Compound, Case, Method, Remark, Al-Ni bond length (min) [angstrom], Longest Al-Ni bond distance [angstrom], Al–Al bond length [angstrom], min. Al-F bond length (F in adsorbate) [angstrom], Longest Al–F bond length to the adsorbate [angstrom]
bare NiAl(110), "surface Al atom (bonded to 6 Ni and Al, and to 2 F of the adsorbate; 0.3 Å above the adsorbate-free surface's top heavy atom) beside reacted SF4 (split into S (on Al and Ni), 2 × F (on Al and Ni) and 2 × F (on Al)), coverage 1.08 per nm²", r²SCAN+rVV10, other products may be lower, 2.44, 2.80, 2.74, 1.73, 1.94